Calculations on C on N's site next to Li on Al's site in wurtzite AlN (P63mc) (charge -2, spin 1/2, about C3v symmetry, nucleus: Al with 4 N at 1.90 to 1.94 Å, 2.8 Å from the atom with the most spin) with PBEsol on HSE06 geometries (remark: the isotropic part lacks core polarization) yield an a_iso(²⁷Al) of -2.50 MHz and a b(²⁷Al) = (A∥ − A_iso)/2 of 0.96 MHz. Calculations on Si_Al–Si_Al in theta-alumina (charge -1, spin 1/2, on the Al site with 4 O at a mean 1.77 Å and the Al site with 6 O at a mean 1.93 Å, about Cs symmetry, nucleus: Al with 4 O at 1.77 to 1.82 Å, 2.72 Å from the atom with the most spin, mean of 2 alike) with DD-PBE0 on HSE06 geometries (remark: this charge is never the stable one; the isotropic part lacks core polarization) yield an a_iso(²⁷Al) of 73.9 MHz and a b(²⁷Al) = (A∥ − A_iso)/2 of 11.8 MHz.